Simulation summary

formula & space group & functional & elastic Debye temperature [K] \\
\hline
Mg₃SSe₂ & P3m1, #156 & GGA-PBEsol & 262.8 \\
NbAu₃ & P4/mmm, #123 & HSE06 & 217.4 \\
CdIn₂GeO₆ & R-3, #148 & GGA-PBEsol & 437.0 \\
VWP₂ & P-3m1, #164 & GGA-PBEsol & 575.9 \\
Mg2Zn5Te7 & R3m & GGA-PBEsol & 204.6 \\
La₂LuScO₆ & P-6m2, #187 & GGA-PBEsol & 339.9 \\
TaNb2 & Cmcm & GGA-PBEsol & 260.4 \\
WS₂O & P6/mmm, #191 & HSE06 & 448.0 \\